Calculated properties

According to r²SCAN+rVV10, a neutral Sb atom on As's site in clean InAs(001)-β2(2×4) (2.96 nm² slab cell) (remark: this method missed its lab check) has a segregation energy from the seventh atomic layer to the top atomic layer (negative if favourable) of -0.39 eV, a segregation energy from the seventh atomic layer to the third atomic layer (a fourfold site) (negative if favourable) of -0.29 eV, a segregation energy from the seventh atomic layer to the third atomic layer (a threefold site next to one anion) (negative if favourable) of -0.44 eV and a segregation energy from the seventh atomic layer to the fifth atomic layer (negative if favourable) of -0.13 eV.